We ran DFT (LDA) on the (100) surface of LaGaAl3 in I4mm (10.6 Å film) (remark: doubtful) and found that its density of states N(E) averaged over approximately EF ± 0.2 eV is 0.503 states/eV per atom.

When Mg5NiZn4(110) surface in P4/mmm (6.7 Å film) is calculated with WC (remark: doubtful), the density of states N(E) averaged over approximately EF ± 0.2 eV is 0.442 states/eV per atom.

We ran DFT-PBEsol on the (101) surface of PrAgSb2 in P4/nmm (8.0 Å film) and found that its density of states N(E) averaged over approximately EF ± 0.2 eV is 2.041 states/eV per atom, its spin polarization P close to the Fermi level is 83.90 % and its maximum spin magnetic moment on a single atom is 2.179 μ_B.

We ran MS-PBEl on the (10-10) surface of Sc3Ru2PdIn3 in P-62m (6.6 Å film) and found that its density of states N(E) averaged over approximately EF ± 0.2 eV is 0.735 states/eV per atom.

When MnFeCoPd(110) surface in P4mm (7.7 Å film) is calculated with DFT-r2SCAN, the density of states N(E) averaged over approximately EF ± 0.2 eV is 0.572 states/eV per atom, the spin polarization P close to the Fermi level is -49.18 % and the maximum spin magnetic moment on a single atom is 4.198 μ_B.

We ran MGGAC on the (100) surface of Pd8Au2Te in C2/m (20.6 Å film) and found that its density of states N(E) averaged over approximately EF ± 0.2 eV is 0.660 states/eV per atom.

When RhNiCu4(110) surface in P4/mmm (5.4 Å film) is calculated with DFT (LDA) (remark: doubtful), the density of states N(E) averaged over approximately EF ± 0.2 eV is 1.149 states/eV per atom.

When a free-standing 2D crystal of TiCo2Se3 in P2_1/m (2 layers) is calculated with GAM, the density of states N(E) averaged over approximately EF ± 0.2 eV is 0.721 states/eV per atom, the spin polarization P close to the Fermi level is -81.64 % and the maximum spin magnetic moment on a single atom is 1.761 μ_B.

We ran DFT (LDA) on a (001) film of LaZn2In (about 8 Å thick (on the ordered crystal's own axes), with Sn for the outermost In) and found that its density of states N(E) averaged over approximately EF ± 0.2 eV is 0.350 states/eV per atom.

When TaNb2Si6(001) surface in C222 (19.7 Å film) is calculated with DFT-PBEsol, the density of states N(E) averaged over approximately EF ± 0.2 eV is 0.536 states/eV per atom.

When a (001) film of MgRhZn (about 14 Å thick (on the ordered crystal's own axes), with Cd for the outermost Mg) is calculated with WC, the density of states N(E) averaged over approximately EF ± 0.2 eV is 0.459 states/eV per atom.

When Sc3Ru2IrAl3(10-10) surface in P-62m (5.9 Å film) is calculated with DFT-r2SCAN, the density of states N(E) averaged over approximately EF ± 0.2 eV is 0.532 states/eV per atom.

When HoNi2B2C (holmium nickel borocarbide) in I4/mmm is calculated with DFT-PBEsol, the density of states N(E) averaged over approximately EF ± 0.2 eV is 0.994 states/eV per atom, the spin polarization P close to the Fermi level is -64.38 % and the maximum spin magnetic moment on a single atom is 3.660 μ_B.

We ran DFT-HSE06 on Ba5Ga(110) surface in P4/mmm (5.8 Å film) and found that its density of states N(E) averaged over approximately EF ± 0.2 eV is 1.245 states/eV per atom.

We ran DFT-r2SCAN on Rh3Sn4(100) surface in C2/m (6.3 Å film) and found that its density of states N(E) averaged over approximately EF ± 0.2 eV is 0.542 states/eV per atom.

We ran GAM on Ge3Te4(010) surface in C2/m (9.9 Å film) and found that its density of states N(E) averaged over approximately EF ± 0.2 eV is 0.277 states/eV per atom.

When Hf2TaRu(110) surface in P4/mmm (4.5 Å film) is calculated with DFT-r2SCAN, the density of states N(E) averaged over approximately EF ± 0.2 eV is 0.909 states/eV per atom.

When Ba3Al2Sn2 in Immm is calculated with DFT-HSE06, the density of states N(E) averaged over approximately EF ± 0.2 eV is 0.291 states/eV per atom.

When the (110) surface of HfMnIrRh in F-43m (8.9 Å film) is calculated with DFT-r2SCAN, the density of states N(E) averaged over approximately EF ± 0.2 eV is 0.463 states/eV per atom, the spin polarization P close to the Fermi level is -18.70 % and the maximum spin magnetic moment on a single atom is 4.007 μ_B.

When the (110) surface of CaYPt2 in Fm-3m (12.1 Å film) is calculated with optB88-vdW (remark: doubtful), the density of states N(E) averaged over approximately EF ± 0.2 eV is 0.556 states/eV per atom.

When MgMnP in P4/nmm is calculated with DFT (LDA), the density of states N(E) averaged over approximately EF ± 0.2 eV is 0.453 states/eV per atom, the spin polarization P close to the Fermi level is 13.59 % and the maximum spin magnetic moment on a single atom is 1.957 μ_B.

When Ti2Ga(001) surface in Cmcm (6.8 Å film) is calculated with DFT-PBEsol, the density of states N(E) averaged over approximately EF ± 0.2 eV is 1.466 states/eV per atom.

We ran DFT-r2SCAN on Pt2Pd2Sn(100) surface in C2/m (9.4 Å film) and found that its density of states N(E) averaged over approximately EF ± 0.2 eV is 0.657 states/eV per atom.

We ran DFT-r2SCAN on the (010) surface of PdAu4Al in Amm2 (8.0 Å film) and found that its density of states N(E) averaged over approximately EF ± 0.2 eV is 0.401 states/eV per atom.